[HSE06 ΔSCF on r2SCAN+rVV10 geometries] α-cristobalite SiO2(101) with 4.9 single silanols per nm², O atom (in Cl3H2HfO3Sn; bonded to H, Sn and Hf) of the adsorbed product of the step Sn-O-H* + HfCl4 → Sn-O-HfCl3* + HCl (earlier: SnCl4 binds at O-H and loses Cl as HCl, then H2O replaces the grafted group's Cl with OH, releasing HCl (three times)), coverage 0.61 per nm² (remark: not checked against measurements; the product may have lower forms): O 1s binding energy shift relative to O bonded to 2 H in gas-phase H2O = -1.36 eV
[HSE06 ΔSCF on r2SCAN geometries] a-Ga2O3, O atom (neighbours Ga at 1.84 Å (which has 4 O), Ga at 1.90 Å (4 O), Ga at 2.01 Å (5 O); 3.74 Å from the defect) at interstitial H (charge -1; as H on metal; nearest metals Ga at 1.5 Å, Ga at 1.9 Å, Ga at 2.9 Å, Ga at 3.2 Å and Ga at 3.3 Å) (remark: not checked against measurements; a learned potential made the glass; usually not the lowest form at this charge; without the cell's charged background, about 0.2 eV higher per unit of positive charge): O 1s BE shift vs. mean O BE of the defect-free film = -0.01 eV
[r2SCAN ΔSCF] reduced-density amorphous InGaZnO4 (ρ = 5.24 g cm⁻³), O atom (of a hydroxyl; neighbours Ga at 2.02 Å (which has 5 O), In at 2.18 Å (5 O); H at 1.002 Å; 1.0 Å from the defect) at interstitial H (charge -1; as a hydroxyl; nearest metals Ga at 2.5 Å, In at 2.6 Å, In at 2.9 Å, Ga at 2.9 Å and In at 3.0 Å) (remark: a learned potential made the glass; metals trap two of the electrons, and in HSE06 such forms are almost never as stable as charge +1; includes a lasting rearrangement of the glass; without the cell's charged background, about 0.2 eV higher per unit of positive charge): O 1s BE shift vs. mean O BE of the defect-free film = 0.69 eV
[PBEsol ΔSCF on r2SCAN geometries] TiN(111)–monoclinic HfO2(001)–TiN(111) sandwich structure, O atom (bonded to 2 Hf at 2.11 to 2.36 Å and 3 Ti at 2.12 to 2.38 Å; 1.4 Å outside the electrode's outer plane) in a stack (remark: atoms' shifts narrowly missed their lab check; one small model of the interface; the shift's zero is unsure by a few tenths of an eV): O 1s core-level shift with respect to the mean binding energy 3–5.5 Å from the metal in m-HfO2(001) = 0.16 eV, initial-state component of the O 1s binding-energy shift, referenced to the average peak position in m-HfO2(001) between 3 and 5.5 Å from the metal = 0.73 eV, final-state relaxation contribution to the O 1s XPS chemical shift from the average peak position 3 to 5.5 Å away from the metal in monoclinic HfO2(001) = -0.57 eV
[HSE06 ΔSCF on HSE06+D3(BJ) geometries] amorphous HfO2 film on a monolayer of MoS2, O atom (bonded to 2 Hf at 1.94 to 1.99 Å with an angle of 110°; 0.0 Å from the defect's centre; 1.2 Å into the amorphous HfO2 from the interface) at an O dangling bond (backed by two Hf) (charge -1; 1.2 Å into the amorphous HfO2 from the interface) in a stack (remark: atoms' shifts narrowly missed their lab check; one small model of the interface): ΔE_B(O 1s) relative to the same atom in the defect-free system = -2.54 eV
[r2SCAN ΔSCF] amorphous mixed oxide of indium, gallium and zinc in the atomic proportions 10:1:1, O atom (neighbours Zn at 1.95 Å (which has 4 O), In at 2.13 Å (4 O), In at 2.17 Å (5 O), In at 2.29 Å (5 O); 2.46 Å from the defect) at an O vacancy holding one H (charge +1; as H on metal; the missing O was bonded to 3 In; nearest metals In at 1.8 Å, In at 2.2 Å, In at 2.3 Å, In at 3.2 Å and In at 3.6 Å) (remark: not checked against measurements; a learned potential made the glass; without the cell's charged background, about 0.2 eV higher per unit of positive charge): O 1s BE shift vs. mean O BE of the defect-free film = 0.53 eV
[PBEsol ΔSCF on HSE06 geometries] HfO2/SiO2/Si(001), O atom (bonded to 1 Si at 1.71 Å and 3 Hf at 2.27 to 2.33 Å; 2.0 Å into the amorphous HfO2 from the SiO2/HfO2 interface nearest the channel's upper face) in a stack (remark: atoms' shifts narrowly missed their lab check; one small model of the interface; a final state kept from drawing electrons into an empty level; includes this model's interface dipole): O 1s BE shift (vs. mean line inside the a-SiO2 on top of the channel) = -0.27 eV, initial-state component of the O 1s binding-energy shift, referenced to the average peak position inside the a-SiO2 on the channel's top surface = 0.60 eV, core-hole screening component of the oxygen 1s XPS shift from the mean peak position inside the amorphous SiO2 covering the channel's top face = -0.87 eV
[r2SCAN ΔSCF] 4H-SiC (P6_3mc), P on the C site neighboring O in an interstitial position (P_C–O_i), 4H polytype, charge -1, on the C site with 4 Si at 1.89 Å, atom: O with 3 Si at 1.65 to 1.73 Å, part of the defect (remark: such values missed their lab check): O 1s binding energy minus that of oxygen substituting for carbon in charge state +2 = -4.73 eV, initial-state contribution to the O 1s core-level shift relative to substitutional O on the C site in charge state +2 = -5.72 eV, final-state screening term in ΔE_B(O 1s) relative to O_C(q = +2) = 0.99 eV
[HSE06 ΔSCF] SiO2/Si(001), O atom (bonded to 2 Si at 1.63 to 1.67 Å with an angle of 135°; 2.4 Å from the defect's centre; 0.4 Å into the Si from the interface) at an O vacancy (charge 0; 1.4 Å into the amorphous SiO2 from the interface) in a stack (remark: atoms' shifts narrowly missed their lab check; one small model of the interface): ΔE_B(O 1s) relative to the same atom in the defect-free system = 0.09 eV
[PBEsol ΔSCF on r2SCAN+rVV10 geometries] dimerized Si(100) (2×1) with a monolayer of F, one on each dimer atom, O atom (in C2H4O2; bonded to C, and to Si of the surface) of reacted acetic acid (inserted into a surface Si-Si bond), coverage 0.85 per nm² (remark: not checked against measurements; other products may be lower): O 1s binding energy minus that of O bonded to C in gaseous AcOH = -0.22 eV
[LAK ΔSCF on r2SCAN geometries] amorphous mixed oxide of indium, gallium and zinc in the atomic proportions 1:3:2, O atom (of a hydroxyl; neighbours Zn at 2.02 Å (which has 4 O), Ga at 2.14 Å (6 O), In at 2.28 Å (5 O); H at 0.972 Å; 0.97 Å from the defect) at interstitial H (charge +1; as a hydroxyl; nearest metals Zn at 2.4 Å, Zn at 2.5 Å, Ga at 2.6 Å, Zn at 2.7 Å and In at 2.7 Å) (remark: a learned potential made the glass; without the cell's charged background, about 0.2 eV higher per unit of positive charge): O 1s BE shift vs. mean O BE of the defect-free film = 1.62 eV